Calculated properties

monoclinic hafnium(IV) oxide (space group P21/c, #14), interstitial Mo atom, total spin moment of 1 μB in the +3 charge state and 2 μB in the +2 charge state, with a metastable structure in the +2 charge state by r2SCAN (remark: a lower electronic state was found; the host also self-traps holes; such energies were too low in their lab check) => vertical emission energy for radiative hole capture at charge state +2 1.07 eV, E_abs for hole photoemission to the valence band from q = +3 (vertical) 3.71 eV
bare Ir(111), Hf atom (bonded to 3 N and 5 C) of intact adsorbed HfCp(NMe2)3, coverage 0.98 per nm² by PBEsol ΔSCF on r2SCAN+rVV10 geometries (remark: its lab check passed, but had no case like this; its calibration, in a metal, may not carry over; less sure for a transition metal in a compound) => Hf 4f7/2 core-electron binding energy (CEBE) from EF on a scale anchored to one measured line 15.71 eV
La2Ni2Zn (space group Immm, #71), relaxed using the r2SCAN functional, a the shortest axis and c the longest by LAK + Boltzmann transport with a constant relaxation time (remark: the same calculation in r2SCAN missed its lab check on Hall coefficients for a constant mean free path; a component's sign depends on the scattering that is assumed) => weak-field ordinary Hall coefficient at 295 K with the magnetic field along the a axis 4.08 ×10⁻¹⁰ m³/C, ordinary Hall coefficient R0 at 295 K in a weak field parallel to b (negative for electron-like carriers) 5.49 ×10⁻¹⁰ m³/C, weak-field ordinary Hall constant at 295 K for a c-axis field (positive if hole-like) 6.62 ×10⁻¹⁰ m³/C, ordinary RH at 295 K (low-field limit, directional average, negative if electron-like) 5.40 ×10⁻¹⁰ m³/C
zinc monoxide (space group P63mc, #186), Sb_O at the (0001) I1 stacking fault, net charge -1 e by HSE06 on r2SCAN geometries (remark: not checked against measurements) => dopant segregation energy at the site closest to the fault plane, taken from the side of the polar fault with the lower dopant energy, negative values meaning segregation is favored -0.078 eV, dopant segregation energy at the most favorable site near the fault, taken from the side of the polar fault with the lower dopant energy, negative values meaning segregation is favored -0.086 eV
NH3* on CH2CHCH2-precovered Rh(111), 2.0 CH2CHCH2 nm⁻², slab area 1.01 × 10⁻¹⁴ cm² per cell by rev-vdW-DF2 (remark: this method missed its lab check on clean surfaces) => adsorption energy E_ads (negative = bound) -0.90 eV, adsorption energy difference from the bare surface (positive if weaker) 0.23 eV
a bilayer of MoSSe (S-Mo-Se from the bottom) on MoSSe (Se-Mo-S from the bottom) in AbA BcB stacking, sites lettered from the bottom, anions in capitals by rev-vdW-DF2 with spin-orbit coupling (remark: not checked against measurements) => absolute Γ-point VBM position (referenced to the vacuum above) -4.872 eV, projected weight of the highest-energy valence band state on layer 1 from the bottom 47 %, projected weight of the highest-energy valence band state on layer 2 from the bottom 53 %, E_CBM(0.55 Γ→K) − E_vac (top side) -3.980 eV, layer 1 character of the conduction-band minimum (bottom layer = 1) 65 %, layer 2 character of the conduction-band minimum (bottom layer = 1) 35 %
body-centered cubic molybdenum, diffusion of the Ag_Mo-V_Mo complex, path: the lowest for long-range travel by PBEsol => migration barrier Em 1.34 eV
interstitial oxygen in amorphous indium gallium zinc oxide (In:Ga:Zn = 1:3:6), averaged over sites by HSE06 (relaxed in HSE06) (remark: a learned potential made the glass; not checked against measurements, and a related check on crystals missed; the RPA puts such levels lower in energy) => charge-state transition level (-2/0) under the CBM 1.20 eV
an O vacancy with added F near the interface of amorphous HfO2 on amorphous SiO2, 1.2 Å into the amorphous HfO2 from interface 1 by r2SCAN (remark: one site in one model; shallow levels aren't counted; includes a wider rearrangement of the stack) => stable charge state q for any EF in the a-HfO2 gap 1 e
interstitial O in non-crystalline InGaZnO4, at a site where it rests at charge 0 as a peroxide ion, with O bonded to Zn at 2.05 Å, Ga at 2.07 Å, and O bonded to Ga at 1.95 Å, Zn at 2.10 Å, In at 2.28 Å by DD-PBE0 (remark: a learned potential made the glass; not checked against measurements, and a related check on crystals missed; one site in one model) => charge-state transition level (-2/0) under the CBM 1.55 eV, charge-state transition level (-2/0) referenced to the VBM 1.75 eV
wurtzite GaN (space group P63mc), N on Ga's site, charge +1, C3v symmetry, local vibrational mode: the highest of 5, 2-fold degenerate by r2SCAN (remark: may lie within the host's longitudinal optical band) => isotopic shift in harmonic frequency on replacing the defect's ¹⁴N with ¹⁵N -10.6 cm^-1
Rh + Cd system (two neutral atoms in free space), lowest electronic state found, interaction energy divided by the bare nuclear Coulomb repulsion by scalar-relativistic r2SCAN (remark: not checked against measurements) => screening function at an interatomic distance of 1.4 Å 0.00188, screening function at an interatomic distance of 1.5 Å 0.00130, screening function at an interatomic distance of 1.6 Å 0.000884, screening function at an interatomic distance of 1.8 Å 0.000377, screening function at an interatomic distance of 2 Å 0.000117, screening function at an interatomic distance of 2.2 Å -8.33e-06